DFT results

1. Sr2Pt3AlGe4 (strontium platinum aluminum germanide) [P-4m2]: r2SCAN states at Fermi level with spin-orbit coupling 0.37 per eV per atom
2. Rb2Pa2UTe6 (rubidium protactinium uranium telluride) [C2/m]: r²SCAN+rVV10 states at Fermi level with spin-orbit coupling 0.44 per eV per atom
3. Y2Ru4IrB4 (yttrium ruthenium iridium boride) [Fmmm]: r2SCAN states at Fermi level with spin-orbit coupling 0.54 per eV per atom, cohesive energy with spin-orbit coupling 6.41 eV/atom
4. Hf2Nb3Si4 (hafnium niobium silicide) [P2_1/c]: r2SCAN states at Fermi level with spin-orbit coupling 0.32 per eV per atom, cohesive energy with spin-orbit coupling 6.39 eV/atom